Calculated properties

| compound | case | method | remark | initial-state Zn 1s binding-energy shift (relative to its element's mean in the defect-free film) [eV] | initial-state Zn 1s binding-energy shift (relative to the same atom without the defect) [eV] |
|---|---|---|---|---|---|
| In-Ga-Zn oxide (amorphous, 2:1:3 metal atomic ratio) | Zn atom (bonded to 4 O and 1 H; to 5 O without the defect; 1.80 Å from the defect) at an O vacancy holding one H (charge -1; as H on metal; the missing O was bonded to 1 In and 2 Zn; nearest metals Zn at 1.9 Å, Zn at 2.2 Å, In at 2.4 Å, In at 2.8 Å and Zn at 3.1 Å) | r2SCAN | not checked against measurements; a learned potential made the glass; it may ionize in a larger cell; metals trap two of the electrons, and in HSE06 such forms are almost never as stable as charge +1; without the cell's charged background, about 0.2 eV higher per unit of positive charge; with the core hole its sign may differ | -0.04 | 0.50 |
| amorphous ternary oxide containing indium and zinc in a mole ratio of 1 to 3 | Zn atom (neighbours O at 1.95, 2.00 and 2.05 Å; H at 1.69 Å; nearest metal Zn at 2.93 Å; 1.69 Å from the defect) at interstitial H (charge -1; as H on metal; nearest metals Zn at 1.7 Å, In at 1.9 Å, Zn at 2.6 Å, Zn at 2.8 Å and Zn at 3.2 Å) | r2SCAN | not checked against measurements; a learned potential made the glass; usually not the lowest form at this charge; without the cell's charged background, about 0.2 eV higher per unit of positive charge; with the core hole its sign may differ | 0.24 | 0.35 |